According to hybrid DFT (HSE06), hexagonal Ag1 La1 Mg1 [P-62m] has a theoretical band gap of 0.00 eV.
At the SOGGA level, the (0 1 0) monoclinic Sb5 Sc6 Se1 surface [C2/m] (t$_{film}$ = 18.3 Å) (remark: doubtful: it includes the strain energy of another functional's geometry) shows a surface energy of 1.22 J/m².
According to DFT (PBEsol), the (11-20) rhombohedral Al2 Ir1 La1 surface [R3m] (t$_{film}$ = 6.5 Å) has a work function of 3.83 eV.
At the r2SCAN+SOC level, tetragonal Hf2 Mo1 Ru1 [P4/mmm] shows a theoretical band gap of 0.00 eV.
According to MACE-MPA-0 (machine-learned potential), monoclinic Ge1 O8 Pb3 [P2] has a shear modulus (Hill average) of 49.93 GPa, a Young's modulus (Hill average) of 132.4 GPa, a highest zone-centre vibration of the computed cell of 606.4 cm⁻¹, an energy of mixing from PbO2 and GeO2 in the Pbcn structure of 36.75 meV/atom, a Poisson's ratio (Hill average) of 0.326 and a longitudinal speed of sound in a polycrystal of 4.716 km/s.
At the DFT (r2SCAN) level, Pt substituting for Ti in Ti2GaC MAX phase [P63/mmc] (1 in 16) shows a substitution energy of 2.33 eV.
At the optPBE-vdW level, a neutral Ti-on-Ge antisite in TiPdGe [P-6m2] (36-atom cell, from the pure elements) (remark: doubtful: it includes the strain energy of another functional's geometry) shows a formation energy of 1.50 eV.
According to hybrid DFT (HSE06), cubic ordered In$_{0.75}$Ga$_{0.25}$ [Pm-3m] has a density of states within about 0.4 eV of the Fermi level of 0.394 states/eV per atom.
At the BEEF-vdW level, a neutral magnesium-on-palladium antisite defect (MgPd) (site 3 of 4) in tetragonal Fe1 Mg2 Pd9 [P4/mmm] (cell size N$_{atoms}$ = 48) shows a density of states within about 0.4 eV of the Fermi level of 0.812 states/eV per atom, a spin polarisation near the Fermi level of -18.45 % and a largest spin moment on one atom of 3.195 μB.
At the MACE-MPA-0 (machine-learned potential) level, the (110) surface of MnFe2Ga [Fm-3m] (6.0 Å film) (remark: not the ground state) shows a surface energy of 1.93 J/m².
According to HSEsol, the (1 1 0) cubic Mg1 Zn2 Zr1 surface [Fm-3m] (t$_{film}$ = 20.7 Å) has a density of states within about 0.2 eV of the Fermi level of 0.323 states/eV per atom.
According to hybrid DFT (HSE06), tetragonal Fe4 Pt1 [I4/m] has a density of states within about 0.4 eV of the Fermi level of 0.344 states/eV per atom, a spin polarisation near the Fermi level of -36.96 % and a largest spin moment on one atom of 3.148 μB.
At the hybrid DFT (HSE06) level, tetragonal Cu3 In1 [I4/mmm] (remark: doubtful: it includes the strain energy of another functional's geometry) shows a formation energy of -0.04 eV per atom.
According to hybrid DFT (HSE06), cubic Br6 K2 U1 [Fm-3m] (remark: doubtful) has a density of states within about 0.4 eV of the Fermi level of 0.466 states/eV per atom and a spin polarisation near the Fermi level of 100 %.
According to DFT (PBEsol), orthorhombic Hg1 La2 Pd4 Zn3 [C222] has a volume of 19.5 Å³ per atom.
According to hybrid DFT (HSE06), the (0 0 1) orthorhombic Ge2 La1 Pt1 surface [Cmcm] (t$_{film}$ = 11.0 Å) has a theoretical band gap of 0.00 eV.
According to DFT (PBEsol), orthorhombic Al1 B3 N1 P3 [Amm2] has a shear modulus (Hill average) of 125.0 GPa, a Young's modulus (Hill average) of 298.5 GPa, a Poisson's ratio (Hill average) of 0.194, a Vickers hardness (empirical estimate) of 18.88 GPa, a longitudinal speed of sound in a polycrystal of 10.55 km/s and a transverse speed of sound in a polycrystal of 6.503 km/s.
At the PET-OMat-S (machine-learned potential) level, Cd3ZnTe3Se [Cm] shows a volume of 32.9 Å³ per atom.
At the DFT (r2SCAN) level, a neutral nitrogen vacancy (VN) (site 4 of 6) in trigonal Al3 Mo1 N6 W2 [P3m1] (48-atom supercell, referenced to the pure elements) (remark: doubtful) shows a formation energy of 2.29 eV.
According to SCAN, a neutral phosphorus-on-calcium antisite defect (PCa) in tetragonal Ca1 P3 Rh4 [P4/mmm] (cell size N$_{atoms}$ = 32) has a density of states within about 0.4 eV of the Fermi level of 0.363 states/eV per atom.
At the r2SCAN+SOC level, Ta substituting for Hf in MgHf2Ga9 [P4/mmm] (1 in 8) shows a density of states within about 0.4 eV of the Fermi level of 0.369 states/eV per atom.
At the DFT (LDA) level, a vanadium-on-silicon substitution in fluorite-type NiSi$_2$ (V doping level: 3.85%) shows a density of states within about 0.4 eV of the Fermi level of 0.352 states/eV per atom, a spin polarisation near the Fermi level of 7.30 %, a net spin moment of the cell of 1.258 μB and a largest spin moment on one atom of 0.904 μB.
According to DFT (r2SCAN), a vanadium-on-copper substitution in cubic B1 C4 Cu1 N4 [P-43m] (substituted fraction x = 1/4) (remark: doubtful: two programs disagree under PBEsol) has a largest spin moment on one atom of 2.156 μB.
According to DFT (PBEsol), a neutral oxygen vacancy (VO) in tetragonal Bi2 I1 O4 Pr1 [P4/mmm] (cell size N$_{atoms}$ = 32) has a mean outward shift of the defect site's first shell of neighbours of -0.035 Å and a largest shift of a host atom of 0.134 Å.
At the DFT (PBEsol) level, a hydrogen-on-oxygen substitution (HO) in trigonal Ca1 O6 Te1 Zr1 [P312] (substituted fraction x = 1/18) shows a substitution energy of 3.94 eV.
At the MS-B86bl level, orthorhombic Al2 Au3 [Pnma] (remark: doubtful: it includes the strain energy of another functional's geometry) shows a formation energy of -0.44 eV per atom.
According to HSEsol, the (110) surface of Bi4S3Se3 [Pmc21] (7.8 Å film) has a theoretical band gap of 1.70 eV.
At the LDA (VWN) level, the (10-10) trigonal Nb1 Ta2 surface [P-3m1] (t$_{film}$ = 8.0 Å) (remark: doubtful: it includes the strain energy of another functional's geometry) shows a surface energy of 2.99 J/m².
According to vdW-DF3-opt2, orthorhombic Ag2 Hg1 I2 S1 [Cmc2$_1$] (remark: doubtful: it includes the strain energy of another functional's geometry) has a formation energy of -0.36 eV per atom.
At the r2SCAN+rVV10 level, a tantalum-on-zirconium substitution (TaZr) in monoclinic Ag1 F11 Fe1 Zr2 [C2/m] (substituted fraction x = 1/4) shows a net spin moment of the cell of 9 μB and a largest spin moment on one atom of 3.560 μB.
At the MVS level, trigonal Ni5 Pd1 [P-3m1] shows a density of states within about 0.2 eV of the Fermi level of 1.597 states/eV per atom, a spin polarisation near the Fermi level of -81.56 % and a largest spin moment on one atom of 0.797 μB.
At the DFT (r2SCAN) level, the (0 1 0) monoclinic Ag1 Ba1 Bi1 Se3 surface [P2$_1$/m] (t$_{film}$ = 6.4 Å) shows a surface energy of 0.56 J/m².